Calculated properties

Within HSE06-D3(BJ) on r²SCAN+rVV10 geometries, a bilayer of GaSe-type GaInSe2 (Se-In-Ga-Se from the bottom) on ZrSe2 sliding from AbC AccA to AbC BaaB stacking (stacking listed bottom to top, anions in uppercase, layers strained to a common in-plane lattice constant) (remark: not checked against measurements) is found to have a Δ(V_vac,top − V_vac,bottom) of -53.9 mV and a switchable out-of-plane polarization P_2D (half the absolute change in dipole per area) of 0.239 pC/m.
Within r²SCAN + one-dimensional multiphonon theory with HSE06 coupling, an As_{Zr} center in monoclinic zirconia [P2_1/c] (spin state with total moment 0 μB for defect charge +1 and 1 μB for defect charge 0) (remark: one charge is never the lowest (negative U); the carrier changes its orbital on the way; from an extrapolated curve; other routes probably dominate; near or past the s-wave limit, so it only shows fast capture; such values missed their lab check badly, and real capture can be far faster) is found to have an electron capture cross section by direct multiphonon emission at room temperature for the defect in charge state +1 of 1.5e-14 cm².
(Ca, W):ZrO2, antipolar orthorhombic Pbca, Ca/(all cations) = 3.12%, W/(all cations) = 3.12% (fully relaxed, single Zr30CaWO64 SQS) was studied in DFT (LDA) (remark: not checked against measurements), where its ΔE relative to the polar Pca2_1 phase equals -14.8 meV per formula unit.
Within r²SCAN+rVV10, perovskite SrZrO3 with 2 Sc for Zr and 1 O vacancy in 8 formula units (lowest arrangement found, stress-free, space group Pm, pseudocubic axes a ≤ b ≤ c) (remark: not checked against measurements) is found to have a unit-cell dimension a of 4.085 Å, a b lattice parameter of 4.089 Å, a cell parameter along the c axis of 4.096 Å, a cell volume per formula unit of 68.41 Å3, a mean angle subtended at a shared anion by adjacent octahedral cations of 156.4 deg and a largest absolute difference between a cell angle and 90° of 0.3 deg.
A N_{B}-V_{B} pair in h-boron nitride [P6_3/mmc] (at the measured lattice, charge 0, spin 1/2, about Cs symmetry, nucleus: B with 3 N at 1.40 to 1.46 Å, 2.84 Å from the atom with the most spin) was studied in hybrid DFT (HSE06) (remark: in a test radical the isotropic part was over 25% off the all-electron value), where its smallest-magnitude principal value of the ¹¹B hyperfine tensor equals -3.88 MHz, its boron-11 HFC principal value (second largest in magnitude) equals -10.2 MHz, its ¹¹B principal hyperfine component Azz (largest in magnitude) equals -13.5 MHz and its core-polarization correction to the ¹¹B Fermi-contact hyperfine coupling equals 1.43 MHz.
A loss peak (mostly the symmetric C-H stretch of CH3 bonded to Ir) in the infrared difference spectrum (after less before, reacting groups only, field normal to the surface, 20 cm-1 line width) of the step Me* → CH2* + H* (earlier: Me is adsorbed alone) on clean Ir(111) surface (computational cell 1.0 nm² in area) was studied in r²SCAN+rVV10 (remark: not checked against measurements; other bonds also changed, which the equation doesn't show; the product may have lower forms), where its magnitude of the negative IR difference peak per cell, as the intensity of one line of equal height equals 4.5 km/mol.
Within PBEsol ΔSCF on r²SCAN+rVV10 geometries, a surface Ga atom (bonded to 4 N, and to Al of the adsorbate; 1.1 Å below the adsorbate-free surface's top heavy atom) beside reacted AlMe2Cl (split into CH3AlCl (on Ga and N) and CH3 (on Ga)) on GaN(10-10) (clean surface) (surface coverage 1.01 nm⁻²) (remark: its lab check passed, but had no case like this; other products may be lower) is found to have a Ga 2p3/2 binding energy shift relative to the substrate peak of 0.22 eV.
Within r²SCAN molecular dynamics, a recoiling Al atom in AlN [P63mc] (wurtzite structure, bonded to 4 N, 192-atom cell at 0 K, kicked along [-0.52 1 -0.48 0.13], 41° from pointing at a bonded neighbour, on a line that passes 0.4 Å from the Al atom 3.1 Å ahead) (remark: not checked against measurements; from the kinematics of one head-on collision with a free atom) is found to have a lowest Xe ion impact energy that can deliver the threshold recoil for any residual damage of 104 eV and an E_min of electrons to transfer Ed (any surviving defect) of 490 keV.